First-principles data

When the CuTiHf (110) surface [#129] (t$_{film}$ = 6.5 Å) is calculated with HSE06 hybrid DFT, the theoretical band-gap energy is 0.00 eV. We ran HSE06 hybrid DFT on a (10$\bar{1}$0) slab of Pd$_5$Mo (t$_{film}$ ≈ 8 Å, surface ∥ parent {11-20}_hex, Pt replacing the outermost Pd) and found that its work function is 5.26 eV. We ran PBEsol+DMFT on neutral Va$_{Si}$ (next to 6 Ir and 3 Ti) in IrTiSi [#157] (simulation box of 27 atoms) and found that its highest long-lived on-site d-electron moment in the paramagnetic (PM) phase is 0.141 Bohr magnetons and its max. instantaneous d moment is 1.596 Bohr magnetons. We ran r2SCAN meta-GGA on the InAu$_5$ (110) surface [#10] (t$_{film}$ = 11.4 Å) (remark: doubtful: the cells may differ in a second way, such as a distortion that only some of them made, so their differences needn't come from the stated change) and found that its average DOS within approximately ±0.2 eV of the Fermi level is 0.257 states/eV per atom.